Computed values

Q: What does HSE06 give for Na2Sr2ZnHgBi2 in P-4m2 (2 + 2 superlattice)?
A: The formation energy from the elements is -0.57 eV per atom.

Q: What does WC give for Ga₂GeTe in R3̄m (remark: doubtful: it includes the strain energy of another functional's geometry)?
A: The formation energy from the elements is -0.02 eV per atom.

Q: What does optB86b-vdW give for PdAg₄ in Immm (remark: doubtful: it includes the strain energy of another functional's geometry)?
A: The formation energy from the elements is -0.04 eV per atom.

Q: What does r²SCAN give for La₂Pd₄Sb₂AsP in P2₁/m (2/2 superlattice)?
A: The formation energy from the elements is -1.03 eV per atom.

Q: What does AM05 give for CrB-type YGe in Cmcm (remark: doubtful: it includes the strain energy of another functional's geometry)?
A: The formation energy from the elements is -0.95 eV per atom.

Q: What does MACE-MPA-0 (machine-learned potential) give for Hf₄C₂TeSe in R3m (1/1 superlattice)?
A: The formation energy from the elements is -1.02 eV per atom.

Task: estimate the SCAN+rVV10 result for NbRuO4 in Pmn21 (2 + 2 superlattice) (remark: doubtful: it includes the strain energy of another functional's geometry).
Answer: formation energy from the elements -2.18 eV per atom

Task: estimate the MS1 result for Ba₂Sr₂SeSTe₂ in Pm (2/2 superlattice) (remark: doubtful: it includes the strain energy of another functional's geometry).
Answer: formation energy from the elements -2.04 eV per atom